Computed values

We ran RPBE + transition-state theory with a kT/h prefactor on a Si dangling bond (backed by three O) near the interface of SiO2 on Si(001) (model 2) (2.6 Å into the amorphous SiO2 from interface 1, total charge 0, reaction: Si-H + H′2 → Si-H′ + HH′) (remark: one path at one site in one model; the same calculation in HSE06 missed its lab check) and found that its log10(k$_{f}$/s⁻¹) with zero-point energy correction at 125 °C is -24.5, its log10(k$_{f}$/s⁻¹) with zero-point energy correction at 400 °C is -9.0, its log10(k$_{rev}$/s⁻¹) with zero-point energy correction at 125 °C is -22.4 and its log10(k$_{rev}$/s⁻¹) with zero-point energy correction at 400 °C is -7.8.
We ran HISS + transition-state theory with a kT/h prefactor on V_O near the a-SiO$_{2}$/a-InGaZnO$_{4}$ interface, model 2 (1.8 Å into the amorphous SiO2 from interface 1, total charge 0, reaction: Si-Si + HF → Si-F + H-Si) (remark: one path at one site in one model; may include a change elsewhere in the stack; the reactants have a lower arrangement; not checked against measurements) and found that its log10(k$_{f}$/s⁻¹) with zero-point energy correction at 125 °C is 0.0 and its log10(k$_{f}$/s⁻¹) with zero-point energy correction at 400 °C is 5.5.